Simulation summary

| Formula | System | Method | Formation energy for EF in the middle of the band gap [eV] |
|---|---|---|---|
| 10H-ZnS | substitutional Cu on the Zn site (CuZn), 2b site (1/3, 2/3, 0.4), under the growth conditions most favorable for the defect | r2SCAN with HSE06 band edges | 0.04 |